First-principles data

Q: What does PBEsol on HSE06 bands give for electrons in aluminum nitride AlN?
A: The conductivity effective mass m*a (300 K) is 0.32 m_0 and the m*_cond (∥ c, 300 K) is 0.30 m_0.

Q: What does PBEsol on HSE06 bands + SOC give for electrons in chalcopyrite AgAlTe2?
A: The conductivity effective mass m*a (300 K) is 0.16 m_0 and the m*_cond (∥ c, 300 K) is 0.15 m_0.

Task: estimate the PBEsol on HSE06 bands result for electrons in orthorhombic indium sulfide InS in Pnnm.
Answer: conductivity effective mass m*a (300 K) 0.72 m_0, 300 K effective mass for conductivity in the b direction 0.23 m_0 and m*_cond (∥ c, 300 K) 0.48 m_0

Task: estimate the PBEsol on HSE06 bands + SOC result for electrons in antimonselite (Sb2Se3) (remark: Along at least one direction, the mobility isn't converged).
Answer: conductivity effective mass m*a (300 K) 2.4 m_0, 300 K effective mass for conductivity in the b direction 0.16 m_0 and m*_cond (∥ c, 300 K) 0.67 m_0

Q: What does PBEsol on HSE06 bands + SOC give for holes in PbS in Pnma?
A: The conductivity effective mass m*a (300 K) is 1.2 m_0, the 300 K effective mass for conductivity in the b direction is 0.26 m_0 and the m*_cond (∥ c, 300 K) is 0.27 m_0.

Q: What does PBEsol on HSE06 bands + SOC give for holes in rhombohedral lithium tantalum niobium oxide Li2TaNbO6 in R3 (remark: The conductivity mass isn't shown to be converged with the carriers' mesh of wavevectors; Along at least one direction, the mobility isn't converged)?
A: The conductivity effective mass m*a (300 K) is 2.4 m_0 and the m*_cond (∥ c, 300 K) is 3.6 m_0.

Task: estimate the PBEsol on HSE06 bands + SOC result for holes in α-SnSe in Pnma (remark: The mobility isn't shown to be converged with the carriers' mesh of wavevectors; Its two meshes differ by a factor of 1.5 or more, so the mobility and what follows from it may be far off).
Answer: conductivity effective mass m*a (300 K) 0.92 m_0, 300 K effective mass for conductivity in the b direction 0.30 m_0 and m*_cond (∥ c, 300 K) 0.22 m_0

Task: estimate the PBEsol on HSE06 bands result for holes in orthorhombic Sn3GeO8 in Immm.
Answer: conductivity effective mass m*a (300 K) 2.0 m_0, 300 K effective mass for conductivity in the b direction 1.3 m_0 and m*_cond (∥ c, 300 K) 1.4 m_0

Q: What does PBEsol on HSE06 bands give for electrons in α-quartz GeO2 in P3121?
A: The conductivity effective mass m*a (300 K) is 0.44 m_0 and the m*_cond (∥ c, 300 K) is 0.40 m_0.

Task: estimate the PBEsol on HSE06 bands result for electrons in orthorhombic SnGe3O8 in Immm.
Answer: conductivity effective mass m*a (300 K) 0.22 m_0, 300 K effective mass for conductivity in the b direction 0.27 m_0 and m*_cond (∥ c, 300 K) 0.30 m_0

Q: What does PBEsol on HSE06 bands give for holes in orthorhombic scandium aluminum nitride ScAlN2 in Pmc21?
A: The conductivity effective mass m*a (300 K) is 3.9 m_0, the 300 K effective mass for conductivity in the b direction is 1.7 m_0 and the m*_cond (∥ c, 300 K) is 0.75 m_0.